Simulation summary

[PW91] AlBNAs in No. 25 (remark: doubtful: it includes the strain energy of another functional's geometry): heat of formation = -0.32 eV/atom